InPbSi (P63/mmc), at 1.5 GPa by DFT-LDA => volume 22.5 Å³/atom
MgSnSi2O7 (C2) by SevenNet-l3i5 (machine-learned potential) => volume 11.6 Å³/atom